Within r2SCAN+U, KAg₂MoF₆ (Fm3̄m) is found to have a density of 4.45 g/cm³, a decomposition energy ΔE_d (compound minus competing phases) of 281 meV per atom and a DOS(E_F) of 0.16 per eV per atom.
Within r2SCAN+rVV10, Mn5FeAl2 (Amm2) is found to have a density of 5.98 g/cm³, a cohesion energy of 3.86 eV/atom and a DOS(E_F) of 0.57 per eV per atom.
Within r²SCAN, Zr₂NiAs₂ (P6₃/mmc) is found to have a density of 7.41 g/cm³, a decomposition energy ΔE_d (compound minus competing phases) of -33 meV per atom, a cohesion energy of 5.50 eV/atom and a DOS(E_F) of 0.16 per eV per atom.
Li₂BaMgAs₂ (C2/m) (non-spin-polarized) was studied in PBE, where its density equals 3.87 g/cm³ and its cohesion energy equals 2.96 eV/atom.
Within r²SCAN, Li₄CuCl₅ (P4/nmm) is found to have a density of 2.54 g/cm³ and a cohesion energy of 3.41 eV/atom.
Be₂(BH₄)F₃ (P2₁/c) was studied in r2SCAN+rVV10, where its density equals 1.52 g/cm³, its decomposition energy ΔE_d (compound minus competing phases) equals 27 meV per atom and its cohesion energy equals 4.24 eV/atom.
MnSnO₄ (P2/c) was studied in r²SCAN, where its density equals 6.31 g/cm³, its decomposition energy ΔE_d (compound minus competing phases) equals 47 meV per atom and its cohesion energy equals 4.87 eV/atom.
Experimentally, Nb2O5 (C2/c) has a density of 5.29 g/cm³ (B, X-ray). Experimentally, Nb2O5 (phase not stated) has a cohesive energy of 6.85 eV per atom (atomization enthalpy at 298 K, from measured heats, thermochemical cycle). B-Nb₂O₅ was studied in r²SCAN, where its density equals 5.22 g/cm³, its decomposition energy ΔE_d (compound minus competing phases) equals -75 meV per atom and its cohesion energy equals 6.76 eV/atom.